HSE06 predicts that the (011) surface of CuRhSiS4 in Imma (ending in half a plane of Rh over Cu, from the bulk band edges) has a CBM depth below vacuum of 3.28 eV.
HSE06 predicts that an ordered AgIn0.5Ga0.5S2(110) slab in I-4 (outermost layer S, subsurface AgIn, from the bulk band edges) has a CBM depth below vacuum of 4.60 eV.
r2SCAN predicts that the (110) surface of In2Ti2O7 in C2/m (ending in O over O and In, from the bulk band edges) has a CBM depth below vacuum of 3.96 eV.
r2SCAN+rVV10 gives a SiP2Se6(0001) slab in R3 (outermost layer 3 Se, subsurface P, from the bulk band edges) a CBM depth below vacuum of 4.63 eV.
r2SCAN predicts that the (103) surface of T′-Nd2CuO4 in I4/mmm (ending in half a plane of O over O and Nd, from the bulk band edges) (remark: 4f levels left out) has a CBM depth below vacuum of 5.25 eV.
r2SCAN+rVV10 gives a C7H8CuIN2O(010) slab in P-1 (outermost layer H (out of CH), subsurface 2 H, C, H, CO, C, CNH2, C, C (out of CH) and CH, from the bulk band edges) a CBM depth below vacuum of 2.16 eV.
HSE06 predicts that a (10-1)-oriented surface of bismuth gold oxide Bi3AuO6 in P2/m (outermost layer a half-occupied layer of Bi, subsurface 2 O, from the bulk band edges) has a CBM depth below vacuum of 3.50 eV.
HSE06 gives a Hf2As2O12S(010) slab in Cc (outermost layer a half-occupied layer of Hf, subsurface O, 3 O, 2 O, 2 O, AsS, 3 O and O, from the bulk band edges) a CBM depth below vacuum of 2.43 eV.
HSE06 gives an AgMoO6P(001) slab in P2_1/c (outermost layer Ag (out of AgO2), subsurface a half-occupied layer of O, O, 2 O (out of AgO2) and AgMo2OP, from the bulk band edges) a CBM depth below vacuum of 4.15 eV.
r2SCAN+rVV10 gives an ordered In0.25Al0.75Sb(210) slab in P-43m (outermost layer Sb, subsurface 2 Al, from the bulk band edges) a CBM depth below vacuum of 3.62 eV.
Experimentally, WSe2 (P63/mmc) has an electron affinity of 4 eV (n-type). r2SCAN+rVV10 gives a 2H-WSe2(0001) slab in P6_3/mmc (outermost layer Se, subsurface W, from the bulk band edges) a CBM depth below vacuum of 3.91 eV.
r2SCAN gives a (001)-oriented surface of calcium scandium sulfide CaSc2S4 in Pnma (outermost layer S, subsurface CaS, from the bulk band edges) a CBM depth below vacuum of 4.30 eV.